Computed values

tetragonal TaAgZn2 [P4mm], using the TaCuZn2 cell parameters by PBEsol -> density of states within about 0.2 eV of the Fermi level 0.299 states/eV per atom, mean Fermi velocity 7.205 10⁵ m/s, Drude plasma energy (mean over directions) 5.684 eV, Drude plasma energy (in the basal plane) 6.148 eV, Drude plasma energy (along c) 4.620 eV, resistivity times mean free path, ρλ (mean over directions) 12.33 10⁻¹⁶ Ω m²
tetragonal Cu2AlBSe4 [I-4] by HSEsol -> lowest optical phonon at the zone centre (negative if imaginary) 69.05 cm⁻¹